Computed values

According to DFT (PBEsol), a (110)-oriented AgPdY2 surface [P4/mmm] (t_film = 9.9 Å) (remark: doubtful) has a density of electronic states g(E) within roughly 0.2 eV on either side of the Fermi level of 0.678 states/eV per atom.

According to r2SCAN meta-GGA, a (110)-oriented Sc4Y surface [I4/mmm] (t_film = 9.3 Å) has a density of electronic states g(E) within roughly 0.2 eV on either side of the Fermi level of 2.445 states/eV per atom.

According to DFT (PBEsol), a (0001)-oriented NiCo2Nb surface [R-3m] (t_film = 12.3 Å) has a density of electronic states g(E) within roughly 0.2 eV on either side of the Fermi level of 0.906 states/eV per atom, a spin polarisation of the electronic states near the Fermi level of -51.58 % and a largest atomic spin magnetic moment of 0.845 μ_B.

At the r2SCAN+SOC level, a (010)-oriented MoZrN2 surface [Pnma] (t_film = 4.5 Å) shows a density of electronic states g(E) within roughly 0.2 eV on either side of the Fermi level of 0.572 states/eV per atom.

At the r2SCAN+rVV10 level, the (110) surface of Rh4Co [I4/m] (4.2 Å film) shows a density of electronic states g(E) within roughly 0.2 eV on either side of the Fermi level of 0.983 states/eV per atom, a spin polarisation of the electronic states near the Fermi level of -37.28 % and a largest atomic spin magnetic moment of 2.319 μ_B.

At the r2SCAN meta-GGA level, a (10-10) thin film of InSc2N (thickness ≈ 14 Å, indices referred to the ordered cell) shows a density of electronic states g(E) within roughly 0.2 eV on either side of the Fermi level of 0.629 states/eV per atom.

According to r2SCAN+rVV10, a (110)-oriented PdCo4Fe5 surface [P4/m] (t_film = 9.0 Å) has a density of electronic states g(E) within roughly 0.2 eV on either side of the Fermi level of 0.519 states/eV per atom, a spin polarisation of the electronic states near the Fermi level of -47.02 % and a largest atomic spin magnetic moment of 3.324 μ_B.

According to HSE12, Al3MoTi2 [Cmmm] has a density of electronic states g(E) within roughly 0.2 eV on either side of the Fermi level of 0.497 states/eV per atom.

According to r2SCAN meta-GGA, GaZn4Ca5 [P4/mmm] has a density of electronic states g(E) within roughly 0.2 eV on either side of the Fermi level of 0.593 states/eV per atom.

At the HSE12 level, the (110) surface of Sc4PdGa3 [P4/mmm] (7.0 Å film) shows a density of electronic states g(E) within roughly 0.2 eV on either side of the Fermi level of 0.601 states/eV per atom.

According to DFT-LDA, NbLi2F6 [P-31m] has a density of electronic states g(E) within roughly 0.2 eV on either side of the Fermi level of 1.446 states/eV per atom.

At the HSE06 hybrid DFT level, the (100) surface of YNiAl2 [Cmmm] (4.2 Å film) shows a density of electronic states g(E) within roughly 0.2 eV on either side of the Fermi level of 0.676 states/eV per atom.

According to HSE06 hybrid DFT, the (101) surface of Mg4In5Ga [P4/mmm] (12.8 Å film) (remark: doubtful: the cells may differ in a second way, such as a distortion that only some of them made, so their differences needn't come from the stated change) has a density of electronic states g(E) within roughly 0.2 eV on either side of the Fermi level of 0.381 states/eV per atom.

At the rev-vdW-DF2 level, a (100)-oriented Pd2Ca4N surface [I4/mmm] (t_film = 11.7 Å) (remark: doubtful: the k-mesh, or the interpolation on it, may be too coarse) shows a density of electronic states g(E) within roughly 0.2 eV on either side of the Fermi level of 0.434 states/eV per atom.

At the TM level, BiScSe [P4/nmm] shows a density of electronic states g(E) within roughly 0.2 eV on either side of the Fermi level of 0.488 states/eV per atom.

At the MS-B86bl level, a (110)-oriented Pd4RhY5 surface [P4/mmm] (t_film = 9.8 Å) shows a density of electronic states g(E) within roughly 0.2 eV on either side of the Fermi level of 0.611 states/eV per atom.